DFT results

Crystal, Symmetry, Method, Result
trigonal Sr2CaSe3, No. 164, SOGGA, hole mass (harmonic mean over directions) 0.383 m_e; shear modulus (Hill average) 30.70 GPa; Young's modulus (Hill average) 75.90 GPa; elastic constant C11 86.07 GPa; elastic constant C12 24.59 GPa
orthorhombic Sr3Cu2O5, No. 71, HISS, volume 13.8 Å³/atom